Within r2SCAN+rVV10, a free-standing (101) slab of polar orthorhombic (Pca21) ZrO2 with 6 cation layers (polar axis along c, 3 H2O adsorbed on each surface and 1 H⁺ transferred from the positive to the negative surface per 37 Å² cell) (remark: not checked against measurements) is found to have an average bond length d_avg in cation layer 1 counted from the face on the positive side of the polarization of 2.109 Å, an average bond length d_avg in cation layer 2 counted from the face on the positive side of the polarization of 2.171 Å, an average bond length d_avg in cation layer 3 counted from the face on the positive side of the polarization of 2.147 Å, an average bond length d_avg in cation layer 4 counted from the face on the positive side of the polarization of 2.144 Å, an average bond length d_avg in cation layer 5 counted from the face on the positive side of the polarization of 2.143 Å and an average bond length d_avg in cation layer 6 counted from the face on the positive side of the polarization of 2.138 Å.
a Pbcn HfO2 (111) slab in vacuum (5 cation layers) (orientation referred to a 4.9 Å × 5.7 Å × 5.2 Å cell, in-plane strain ε_xx = ε_yy = +3%, uncovered faces) was studied in r2SCAN+rVV10 (remark: not checked against measurements), where its average bond length in cation layer 1 from the surface (averaged over both surfaces) equals 2.052 Å, its average bond length in cation layer 2 from the surface (averaged over both surfaces) equals 2.097 Å and its average bond length in cation layer 3 from the surface (averaged over both surfaces) equals 2.097 Å.
a free-standing Hf0.5Zr0.5O2 slab (parent phase: monoclinic P21/c, orientation: (001), cation layers: 6) (Hf planes alternating with Zr planes, each surface with 2 excess O bound as peroxo species per 27 Å² cell) was studied in r2SCAN+rVV10 (remark: not checked against measurements), where its mean cation–anion bond length in cation layer 1 (numbered from the higher-vacuum-level side) equals 2.110 Å, its mean cation–anion bond length in cation layer 2 (numbered from the higher-vacuum-level side) equals 2.128 Å, its mean cation–anion bond length in cation layer 3 (numbered from the higher-vacuum-level side) equals 2.131 Å, its mean cation–anion bond length in cation layer 4 (numbered from the higher-vacuum-level side) equals 2.131 Å, its mean cation–anion bond length in cation layer 5 (numbered from the higher-vacuum-level side) equals 2.128 Å and its mean cation–anion bond length in cation layer 6 (numbered from the higher-vacuum-level side) equals 2.111 Å.